Calculated properties

With PET-OMat-S (machine-learned potential), we obtain for ZnAlSbS in R3m a volume of 25.4 Å³ per atom. Calculations on Fr2PtF6 in Fm-3m with mBJ (remark: doubtful) yield an electron effective mass of 8.89 electron masses. With HSEsol, we obtain for MnFePdNi5 in Amm2 a volume of 11.6 Å³ per atom. Calculations on La2PbI2 in R-3m (-0.5% biaxial strain in the (001) plane) with r2SCAN+D3(BJ) (remark: doubtful) yield an electron effective mass of 0.40 electron masses. Calculations on PtAg2CuIn2 in P3m1 with DFT (LDA) (remark: doubtful: it includes the strain energy of another functional's geometry) yield a formation energy of -0.09 eV per atom. With LAK, we obtain for Mg3HgAu2 in P4/mmm a density of states within about 0.2 eV of the Fermi level of 0.261 states/eV per atom. With GAM, we obtain for Fe3GaC2 in P63/mmc a density of states within about 0.4 eV of the Fermi level of 0.677 states/eV per atom, a spin polarisation near the Fermi level of -44.73 % and a largest spin moment on one atom of 2.105 μB. With PET-OMat-S (machine-learned potential), we obtain for FeCoPd in Pnma a formation energy of 0.02 eV per atom. Calculations on body-centered cubic Ag3PO4 with sX-LDA yield a calculated smallest direct gap of 1.998 eV and a median energy of the optical transitions of 10.17 eV. Calculations on Sc2Ti2O7 in Fd-3m with SevenNet-l3i5 (machine-learned potential) yield a longitudinal speed of sound in a polycrystal of 8.729 km/s, a transverse speed of sound in a polycrystal of 4.638 km/s and an elastic Debye temperature of 694.6 K. With N12, we obtain for Cu2CdGeTe4 in I-42m a volume of 28.3 Å³ per atom. With PET-OMat-S (machine-learned potential), we obtain for Sc2HfIn in P4/mmm a shear modulus (Hill average) of 41.02 GPa, a Young's modulus (Hill average) of 103.2 GPa, an elastic constant C11 of 123.8 GPa, an elastic constant C12 of 30.59 GPa, an elastic constant C13 of 59.53 GPa and an elastic constant C33 of 92.56 GPa. Calculations on RbK2P in P4/mmm (P4/mmm order with 67% unlike pairs) with DFT-PBEsol yield a volume of 35.4 Å³ per atom. Calculations on Ag6CdGa in P4/mmm with DFT (r2SCAN) yield a lattice constant a of 4.109 Å, a lattice constant c of 8.261 Å, a density of 9.875 g/cm³ and a mean distance to the nearest neighbour of 2.884 Å. With DFT-PBEsol, we obtain for Li2Nb2Se3S in P3m1 a lowest optical phonon at the zone centre (negative if imaginary) of 49.66 cm⁻¹. Calculations on NbSiC2 in R3m (lattice fixed to that of TiSiC2) with DFT (LDA) yield a calculated band gap of 0.00 eV.